Compound; Space group; Theory; Remark; Result; measured
P63mc ZnO(11-20)/P-3m1 Ba5Ta4O15(0001); -; r2SCAN+rVV10; -; "interfacial work of separation 0.869 J/m²; minimum distance across the interface d_min 2.04 Å; interface dipole 2.33 eV"; -
Cmcm YGe(001)/P63mc GaN(10-10); -; r2SCAN+rVV10; -; "minimum distance across the interface d_min 2.26 Å; interface dipole -1.13 eV"; -
LaY2BiTa2O12; C2/c; a fit to the RPA's screening (on r2SCAN's bands); -; range-separation parameter μ 1.41 Å⁻¹; -
interface of Si0.78125Ge0.21875 with Ge, coherently strained to (001)-oriented Si0.5Ge0.5; -; HSE06 + spin-orbit coupling; -; "CBO (second layer relative to the first layer) 0.496 eV; VBO (first layer relative to the second layer) -0.685 eV; calculated band gap of the first layer 0.870 eV; calculated band gap of the second layer 0.681 eV"; -
P-421c Pd4Se(100)/Fm-3m SrF2(110); -; r2SCAN+rVV10; -; "minimum distance across the interface d_min 2.16 Å; interface dipole 1.64 eV"; -
P4/nmm SrHCl(001)/C2/m As2Te3(100); -; r2SCAN+rVV10; -; "interfacial work of separation 0.201 J/m²; minimum distance across the interface d_min 3.51 Å; interface dipole 0.0473 eV"; -
P-3m1 La2O3(0001) on a Fm-3m LiF(100) substrate; -; r2SCAN+rVV10 with HSE06 band edges; -; "VBO (film relative to the substrate) 3.02 eV; CBO (film relative to the substrate) -3.56 eV"; -
LaInO3(010)/Pd(111) interface; -; r2SCAN+rVV10; -; vertical distance across the interface 1.86 Å; -
Im-3m W(100) on P6/mmm TiB2(10-12), fit 4; -; r2SCAN+rVV10; -; "interfacial work of separation 6.24 J/m²; minimum distance across the interface d_min 2.33 Å; work function difference (film minus the substrate) 0.987 eV"; -
P63/mmc Ti(0001)/Fm-3m ThO2(111); -; r2SCAN+rVV10; this method failed a lab check: work of separation; interfacial work of separation 1.78 J/m²; -
β-Al0.25In0.5Ga1.25O3/β-AlIn0.25Ga0.75O3 on β-Al0.75In0.5Ga0.75O3(−201); -; a dielectric-dependent hybrid + spin-orbit coupling; -; "CBO (second layer relative to the first layer) 0.523 eV; calculated band gap of the first layer 4.63 eV; calculated band gap of the second layer 5.55 eV"; -
La2Y2O5(O2); C2/m; HSE06; -; calculated band-gap energy 5.27 eV; -
P4/nmm PbBrF(001) contacted by P63/mmc Co(0001); -; r2SCAN+rVV10 with HSE06 band edges; this method failed a lab check: a barrier's change between two metals on one substrate; "Φ_Bn 0.717 eV; Φ_Bp 2.54 eV"; -
Na3CuTa4O12; R3; HSE06; -; calculated band-gap energy 2.52 eV; -
interface of β-Al0.25In0.25Ga1.5O3 with β-Ga2O3, coherently strained to (010)-oriented β-Ga2O3; -; a dielectric-dependent hybrid + spin-orbit coupling; -; "CBO (second layer relative to the first layer) -0.00390 eV; calculated band gap of the first layer 5.02 eV; calculated band gap of the second layer 5.04 eV"; -
titania(B); C2/m; r2SCAN; -; "density 3.72 g/cm^3; decomposition energy (negative if stable) -149 meV atom⁻¹; energy of cohesion 6.78 eV per atom"; "density = 3.73 g/cm³ (TiO2(B), monoclinic); TiO2 (phase not stated): cohesive energy = 6.59 eV per atom (atomization enthalpy at 298 K, from measured heats, thermochemical cycle)"